Calculated properties

Calculations on tetragonal Rh2PdZn3 (P4/mmm, #123) with SOGGA yield a density of states within about 0.2 eV of the Fermi level of 0.440 states/eV per atom.
Calculations on the (100) surface of LaAu2Ag2 (I4/mmm) (4.0 Å film) with r²SCAN yield a density of states within about 0.2 eV of the Fermi level of 0.808 states/eV per atom.
With LDA, we obtain for a cubic HfPdCuGa(110) slab (F-43m, #216) (4.4 Å thick film) a density of states within about 0.2 eV of the Fermi level of 0.615 states/eV per atom.
Calculations on a tetragonal Cu8As(110) slab (I4/mmm, #139) (10.8 Å thick film) with r²SCAN yield a density of states within about 0.2 eV of the Fermi level of 0.315 states/eV per atom.
With r²SCAN, we obtain for a tetragonal RuRh2Pt(100) slab (I4/mmm, #139) (7.6 Å thick film) a density of states within about 0.2 eV of the Fermi level of 1.650 states/eV per atom.
Calculations on a sheet of Sr2FeO3Br (P4/nmm) (1 layer) with r2SCAN+D3(BJ) yield a density of states within about 0.2 eV of the Fermi level of 0.073 states/eV per atom, a spin polarisation near the Fermi level of -15.23 % and a largest spin moment on one atom of 3.991 μB.
With GGA-PBEsol, we obtain for a tetragonal YZr4Ru5(110) slab (P4/mmm, #123) (6.9 Å thick film) a density of states within about 0.2 eV of the Fermi level of 1.026 states/eV per atom.
Calculations on tetragonal PrCo2B2 (I4/mmm, #139) with HISS yield a density of states within about 0.2 eV of the Fermi level of 0.209 states/eV per atom, a spin polarisation near the Fermi level of 13.40 % and a largest spin moment on one atom of 1.985 μB.
Calculations on tetragonal Zr2PdGa (P4/mmm, #123) with LDA yield a density of states within about 0.2 eV of the Fermi level of 0.706 states/eV per atom.
Calculations on the (110) surface of Ta2Ru (P4/mmm) (4.5 Å film) with LDA (remark: doubtful) yield a density of states within about 0.2 eV of the Fermi level of 1.039 states/eV per atom.
With r²SCAN, we obtain for a rhombohedral Ru3Co2Ni2(10-11) slab (R-3m, #166) (8.9 Å thick film) a density of states within about 0.2 eV of the Fermi level of 1.085 states/eV per atom, a spin polarisation near the Fermi level of -18.69 % and a largest spin moment on one atom of 2.119 μB.
With GGA-PBEsol, we obtain for a thin (0001)-oriented layer of Ru4Co (approximately 11 Å thick, {111} in cubic notation, with iridium replacing the outermost ruthenium) a density of states within about 0.2 eV of the Fermi level of 1.329 states/eV per atom, a spin polarisation near the Fermi level of 2.35 % and a largest spin moment on one atom of 1.418 μB.
Calculations on tetragonal Rb2CoF4 (I4/mmm, #139) with MS0 yield a density of states within about 0.2 eV of the Fermi level of 0.101 states/eV per atom, a spin polarisation near the Fermi level of 100 % and a largest spin moment on one atom of 0.995 μB.
Calculations on the (101) surface of PdFeOTe (P4/nmm) (7.0 Å film) with HSE yield a density of states within about 0.2 eV of the Fermi level of 0.279 states/eV per atom, a spin polarisation near the Fermi level of -1.42 % and a largest spin moment on one atom of 3.684 μB.
Calculations on a tetragonal TaNbSn(100) slab (I4mm, #107) (7.0 Å thick film) with r²SCAN yield a density of states within about 0.2 eV of the Fermi level of 0.882 states/eV per atom.
Calculations on the (11-20) surface of SnGe3 (R-3) (15.5 Å film) with LDA yield a density of states within about 0.2 eV of the Fermi level of 0.328 states/eV per atom.
Calculations on an orthorhombic Sc3NiCu2(010) slab (Cmmm, #65) (6.7 Å thick film) with r2SCAN+rVV10 yield a density of states within about 0.2 eV of the Fermi level of 0.734 states/eV per atom.
With HSE, we obtain for a thin (101)-oriented layer of Y3Rh2Sn (film thickness ~10 Å, plane indexed on the ordered lattice, Pt replacing the outermost Rh atoms) a density of states within about 0.2 eV of the Fermi level of 0.463 states/eV per atom.
With r²SCAN, we obtain for the (100) surface of AgAl (P4/mmm) (4.3 Å film) a density of states within about 0.2 eV of the Fermi level of 0.357 states/eV per atom.
With HSE, we obtain for a hexagonal Mg3Y2Cu(10-10) slab (P63/mmc, #194) (10.2 Å thick film) a density of states within about 0.2 eV of the Fermi level of 0.664 states/eV per atom.
With rMS-RPBEl, we obtain for a tetragonal W2IrRh(100) slab (I4/mmm, #139) (5.8 Å thick film) a density of states within about 0.2 eV of the Fermi level of 0.942 states/eV per atom.
With HSE, we obtain for the (100) surface of orthorhombic Ni3Al (trinickel aluminide) (Pmmn, #59) (6.1 Å thick film) a density of states within about 0.2 eV of the Fermi level of 0.582 states/eV per atom.
With HSE, we obtain for a tetragonal W2Rh3Zn(110) slab (P4/mmm, #123) (7.8 Å thick film) a density of states within about 0.2 eV of the Fermi level of 0.520 states/eV per atom.
Calculations on a trigonal RuRh3Co2(11-20) slab (P3m1, #156) (4.0 Å thick film) with HSE yield a density of states within about 0.2 eV of the Fermi level of 0.348 states/eV per atom, a spin polarisation near the Fermi level of -7.81 % and a largest spin moment on one atom of 2.258 μB.